{"formula": "CoLaSi", "sg": "P4/nmm", "xc": "r²SCAN+rVV10", "log moment slope with log volume": 0.77, "hydrostatic bulk modulus [GPa]": 51.7}
{"formula": "NbPuSr2O6", "sg": "C2/m", "xc": "DFT-HSE06", "calculated least direct gap [eV]": 1.75}
{"formula": "Sn5Pt3Ca2", "sg": "Pnma", "xc": "DFT-r2SCAN", "mean Bader basin volume (Ca) [Å³]": 13.6, "mean Bader basin volume (Pt) [Å³]": 26.6, "mean Bader basin volume (Sn) [Å³]": 22.6}
{"formula": "CuWO4 (copper tungstate)", "sg": "P-1", "xc": "r²SCAN+U", "electrons per atom (filled shells, Cu 3d)": 9.2, "band centre from the valence band top (filled shells, Cu 3d) [eV]": -3.16, "electrons per atom (filled shells, W 5d)": 3.0, "band centre from the valence band top (filled shells, W 5d) [eV]": -4.14, "electrons per atom (filled shells, O 2p)": 4.9, "band centre from the valence band top (filled shells, O 2p) [eV]": -2.72}